Calculated properties

zinc on the Al sublattice at the Σ3 (111)[1-10] symmetric tilt grain boundary in RuAl with the CsCl structure, solute concentration per unit boundary area: 1.62 nm⁻² / DFT (r2SCAN) / closest Zn-Ru approach 2.63 Å / closest Zn-Al approach 3.12 Å / net Bader charge of the Zn solute atom 0.35 e / expansion normal to the boundary relative to the clean boundary 0.00 Å